Simulation summary

BaCuF4 (space group Cmc21), +3% biaxial strain in the (001) plane; DFT-PBE; d<sub>max</sub> from Cu to its first coordination shell 2.214 angstrom; perpendicular strain ε<sub>⊥</sub> along the (001) normal -3.453 %
MnFe<sub>2</sub> (space group P-3m1); PET-OMat-S (machine-learned potential); volume per atom 11 A^3/atom